{"formula": "O-site C in TiN(111)/o-phase Hf0.5Zr0.5O2/TiN(111)", "case": "site coordinated to 3 Ti and 1 Zr, 1.4 Å from the electrode's surface plane at interface 1, 6.3×10¹³ cm⁻²", "xc": "GGA-PBEsol", "remark": "one site in one model; the defect moves or rebonds away from this site; not checked against measurements", "formation energy at the electrode's Fermi level (against graphite and O2 molecules) [eV]": 3.66}
{"formula": "interstitial H in a stack of orthorhombic Hf0.5Zr0.5O2 between W(001) electrodes with 6.0 more O per nm²", "case": "0.9 Å from the electrode's outer plane at interface 2, 7.5×10¹³ per cm²", "xc": "GGA-PBEsol", "remark": "one site in one model; not checked against measurements", "formation energy at the electrode's Fermi level (against H2 molecules) [eV]": -0.27}
{"formula": "an O vacancy in a stack of amorphous HfO2 between TiN(001) electrodes with 5.2 more O per nm²", "case": "2.1 Å from the electrode's outer plane at interface 1, at a site bonded to 1 Hf + 1 Ti, 8.6×10¹³ per cm²", "xc": "GGA-PBEsol", "remark": "one site in one model; not checked against measurements", "formation energy at the electrode's Fermi level (against O2 molecules) [eV]": 3.13, "scavenging energy to move this site's O into the electrode (negative if favourable) (on an inner site of the electrode's N, which is pushed towards the interface or into it) [eV]": 3.44, "energy to move this site's O to the nearer interface (negative if favourable) [eV]": 1.62}
{"formula": "O on N's site in a stack of monoclinic HfO2(001) between TaN(001) electrodes", "case": "in the electrode's outer plane at interface 1, at a site bonded to 5 Ta, 7.5×10¹³ per cm²", "xc": "GGA-PBEsol", "remark": "one site in one model; not checked against measurements", "formation energy at the electrode's Fermi level (against O2 molecules and N2 molecules) [eV]": -1.25}
{"formula": "Si on Mo's site in a stack of amorphous Al2O3 between Mo(110) electrodes", "case": "electrode termination layer at interface 1, bonded to 3 Al and 10 Mo atoms, sheet density 8.9×10¹³/cm²", "xc": "GGA-PBEsol", "remark": "one site in one model; includes a wider rearrangement of the stack; not checked against measurements", "formation energy at the electrode's Fermi level (against Si and bcc Mo) [eV]": -0.86}
{"formula": "interstitial H in a stack with an a-HfO2 dielectric and W(110) top and bottom electrodes", "case": "1.6 Å from the outermost atomic plane of the electrode at interface 1, 8.8×10¹³ cm⁻²", "xc": "LAK", "remark": "one site in one model; not checked against measurements", "formation energy at the electrode's Fermi level (against H2 molecules) [eV]": -0.72}
{"formula": "H on O's site in a stack of amorphous HfO2 between Ti3AlC(001) electrodes", "case": "1.8 Å from the electrode's outer plane at interface 1, at a site bonded to 1 Al + 2 Hf, 7.2×10¹³ per cm²", "xc": "LAK", "remark": "one site in one model; not checked against measurements", "formation energy at the electrode's Fermi level (against H2 molecules and O2 molecules) [eV]": 5.37}
{"formula": "oxygen vacancy defect in an amorphous ZrO2 capacitor with top and bottom TiN(001) electrodes and 5.2 more oxygen atoms per nm²", "case": "site coordinated to 1 Ti and 2 Zr, 1.9 Å from the electrode's surface plane at interface 1, 8.6×10¹³ cm⁻²", "xc": "GGA-PBEsol", "remark": "one site in one model; only metastable here; includes a wider rearrangement of the stack; not checked against measurements", "formation energy at the electrode's Fermi level (against O2 molecules) [eV]": 5.09, "scavenging energy to move this site's O into the electrode (negative if favourable) (on an inner site of the electrode's N, which is pushed towards the interface or into it) [eV]": 4.67, "scavenging energy to move this site's O into the electrode (negative if favourable) (in a vacancy of N that the electrode already has) [eV]": 0.70, "energy to move this site's O to the nearer interface (negative if favourable) [eV]": 4.07}
{"formula": "Ti on Hf's site in a stack of monoclinic HfO2(010) between Mo(110) electrodes with 5.6 more O per nm²", "case": "3.2 Å from the electrode's outer plane at interface 1, in the monoclinic HfO2, at a site bonded to 7 O, 9.4×10¹³ per cm²", "xc": "r²SCAN", "remark": "one site in one model; not checked against measurements", "formation energy at the electrode's Fermi level (against hcp Ti and hcp Hf) [eV]": 1.36}
{"formula": "oxygen vacancy in W(110)/a-Al2O3/W(110) stack", "case": "site coordinated to 1 Al and 3 W, 1.3 Å from the electrode's surface plane at interface 2, 8.8×10¹³ cm⁻²", "xc": "GGA-PBEsol", "remark": "one site in one model; not checked against measurements", "formation energy at the electrode's Fermi level (against O2 molecules) [eV]": 4.20, "scavenging energy to move this site's O into the electrode (negative if favourable) (between the electrode's inner atoms) [eV]": 4.28, "energy to move this site's O to the nearer interface (negative if favourable) [eV]": -0.11}